1. Ta4Se5S3 (space group Cm): SCAN+rVV10 formation energy -0.94 eV/atom
2. NiAuZn3 (space group P21/m, #11): DFT (PBEsol) formation energy -0.18 eV/atom
3. HfRhPdSn (space group F-43m): DFT (LDA) (remark: doubtful: it includes the strain energy of another functional's geometry) formation energy -0.73 eV/atom
4. K2PdTe2 (space group Immm, #71): SCAN (remark: doubtful: it includes the strain energy of another functional's geometry) formation energy -0.93 eV/atom
5. HfTi2Te4Se2 (space group C2/c, #15): HSE06+D3(BJ) (remark: doubtful: it includes the strain energy of another functional's geometry) formation energy -1.00 eV/atom
6. Ba2AuSe (space group Cmcm, #63): DFT (r2SCAN) formation energy -1.54 eV/atom
7. Ru4Ir4Ni (space group I4/mmm): DFT (PBEsol) formation energy 0.00 eV/atom
8. In3Au (space group Fm-3m): PBEsol+SOC (remark: doubtful: it includes the strain energy of another functional's geometry) formation energy 0.02 eV/atom
9. Sr3Al2O6 (space group I4/mmm, #139): DFT (r2SCAN) formation energy -3.17 eV/atom [experiment: Sr3Al2O6 (Pa-3): formation enthalpy = -844.79 kcal/mol (298 K)]
10. Ti3Al7 (space group C2/m, #12): SCAN+rVV10 (remark: doubtful: it includes the strain energy of another functional's geometry) formation energy -0.44 eV/atom
11. NiSnSb2 (space group P3m1): DFT (PBEsol) formation energy 0.12 eV/atom
12. LiAgSc2Se4 (space group I-4): BEEF-vdW formation energy -1.24 eV/atom
13. Ba3PbTi2Nb2O12 (space group I4mm): MACE-MPA-0 (machine-learned potential) formation energy -2.88 eV/atom
14. IrCo11 (space group P-6m2, #187): DFT (PBEsol) formation energy 0.05 eV/atom
15. InSb5Te9 (space group P31m, #157): mBEEF (remark: doubtful: it includes the strain energy of another functional's geometry) formation energy -0.14 eV/atom
16. Ga12Sn3Sb6Te2S (space group Fmm2, #42): DFT (PBEsol) formation energy -0.11 eV/atom
17. Hf3Cr3AsP2 (space group P-62m, #189): r²SCAN+rVV10 formation energy -0.78 eV/atom
18. InAlS3 (space group Cmc21, #36): r²SCAN+D3(BJ)-ATM formation energy -1.08 eV/atom
19. SrMg2Ti2O7 (space group Cm): DFT (PBEsol) formation energy -2.99 eV/atom
20. MgCe6Sn (space group P4/mmm, #123): MS0 (remark: doubtful) formation energy -0.22 eV/atom
21. Hg4ZnSe2Te3 (space group R3m, #160): DFT (PBEsol) formation energy -0.20 eV/atom
22. Ti2Ni-type Hf2Pt: r²SCAN+SOC (remark: doubtful: it includes the strain energy of another functional's geometry) formation energy -0.86 eV/atom
23. RbTlLiMnH6 (space group P3m1): rSCAN (remark: doubtful: it includes the strain energy of another functional's geometry) formation energy -0.13 eV/atom
24. BaCdAsF (space group P4/nmm, #129): DFT (PBEsol) formation energy -1.86 eV/atom
25. AgCuAu2Sn2 (space group Immm, #71): WC (remark: doubtful: it includes the strain energy of another functional's geometry) formation energy -0.06 eV/atom
26. AlAsO4 (space group P21, #4): optPBE-vdW (remark: doubtful: it includes the strain energy of another functional's geometry) formation energy -2.08 eV/atom [experiment: AlAsO4 (P3121): formation enthalpy = -1431.1 kJ/mol, or -2.4721 eV/atom (298.15 K)]
27. α-LaS2 (space group P21/c, #14): MS1 (remark: doubtful: it includes the strain energy of another functional's geometry) formation energy -1.99 eV/atom [experiment: LaS2 (phase not stated): formation enthalpy = -656 kJ/mol (298 K)]
28. Cu2In3GaTe8 (space group F222, #22): MACE-MPA-0 (machine-learned potential) (remark: doubtful: it relaxed to a cell whose proportions differ from the given one's by over 8%) formation energy -0.27 eV/atom
29. CrRh2Te4 (space group C2/m, #12): DFT (r2SCAN) (remark: doubtful: it includes the strain energy of another functional's geometry) formation energy -0.40 eV/atom
30. Ta5MoPt10 (space group Immm): r²SCAN+rVV10+SOC (remark: doubtful: it includes the strain energy of another functional's geometry) formation energy -0.61 eV/atom
31. Ag2Cu2AlInGa2Se4Te4 (space group C2, #5): PET-MAD-S 1.6 (machine-learned potential) formation energy -0.46 eV/atom
32. Y2ScCu3 (space group P4/mmm): MACE-MPA-0 (machine-learned potential) formation energy -0.25 eV/atom